Calculated properties

A surface W atom (bonded to 10 W, and to B and 2 Cl of the adsorbate; 0.2 Å above the adsorbate-free surface's top heavy atom) beside reacted BCl3 (split into BCl (on W) and 2 × Cl (on W)) on bare W(110) slab (0.88 nm⁻² coverage) was studied in r²SCAN on r²SCAN+rVV10 geometries (remark: other products may be lower), where its Bader charge of W (ground state) equals 0.43 e and its Bader charge of W (with the core hole, counting its charge) equals -0.12 e.